DFT results

When LaInO3 (P21/m) is calculated with DFT-PBEsol, the Debye temperature (elastic) is 337.9 K.